First-principles data

compound & symmetry & system & method & result \\
\hline
(1 0 0)-oriented bismuth arsenide surface & C2/m, no. 12 & d_slab = 14.4 Å & DFT-PBEsol & N(E) within ~0.2 eV of E_F 0.159 states/eV per atom \\
(1 1 0)-oriented B2 ruthenium monoaluminide surface & Pm-3m, no. 221 & d_slab = 8.5 Å & DFT-PBEsol & N(E) within ~0.2 eV of E_F 0.887 states/eV per atom \\
(1 0 0)-oriented TaPt3 surface & Pmmn, no. 59 & d_slab = 6.8 Å & DFT-PBEsol & N(E) within ~0.2 eV of E_F 0.406 states/eV per atom \\
(1 0 0)-oriented YCuCoP2 surface & I-4m2, no. 119 & d_slab = 5.8 Å & DFT-PBEsol & N(E) within ~0.2 eV of E_F 0.728 states/eV per atom \\
Ta2TiC3 & P-3m1 & (10-10) surface, 10.8 Å film & DFT-r2SCAN & N(E) within ~0.2 eV of E_F 0.285 states/eV per atom \\
ordered Hf0.5Ti0.5Si & P21/m, no. 11 & - & DFT-PBE & N(E) within ~0.2 eV of E_F 0.262 states/eV per atom \\
(0 0 1)-oriented tricobalt boride surface & Pnma, no. 62 & d_slab = 4.3 Å & DFT-PBEsol & N(E) within ~0.2 eV of E_F 1.115 states/eV per atom; spin polarization ratio near the Fermi energy -58.14 %; maximum site-projected spin moment 1.530 μ_B \\
NbWSe4 & C2/m, no. 12 & 2D sheet, 2 ML & DFT-r2SCAN & N(E) within ~0.2 eV of E_F 0.492 states/eV per atom \\
NbMoSe4 & Cm & sheet, 2 layers & r²SCAN+D3(BJ)-ATM & N(E) within ~0.2 eV of E_F 0.543 states/eV per atom \\
(11-20)-oriented Ge5C surface & P3m1, no. 156 & d_slab = 5.7 Å & DFT-r2SCAN & N(E) within ~0.2 eV of E_F 0.315 states/eV per atom \\
(0 1 0)-oriented Sn2PbSi surface & P21/m, no. 11 & d_slab = 8.9 Å & DFT (LDA) & N(E) within ~0.2 eV of E_F 0.376 states/eV per atom \\
face-centered cubic technetium & - & - & DFT (LDA) & N(E) within ~0.2 eV of E_F 1.121 states/eV per atom; average Fermi velocity 6.737 10⁵ m/s \\